DFT results

the gas-phase ligand exchange AlH2(CH3) + BH3 → AlH3 + BH2CH3 was studied in ωB97X-D3(BJ), where its Al-C distance (reacting bond in the first reactant) equals 1.95 Å, its Al-C Mayer bond order (reacting bond in the first reactant) equals 1.07, its Hirshfeld charge on the Al in the first reactant equals 0.52 e, its B-H distance (reacting bond in the second reactant) equals 1.20 Å, its B-H Mayer bond order (reacting bond in the second reactant) equals 0.98 and its Hirshfeld charge on the B in the second reactant equals 0.18 e. the transition state of the gas-phase ligand exchange SiH2(CH3)2 + AlH3 → SiH3CH3 + AlH2(CH3) (singlet path) was studied in ωB97X-D3(BJ), where its Al-C distance (forming bond) equals 2.06 Å and its Al-C Mayer bond order (forming bond) equals 0.65.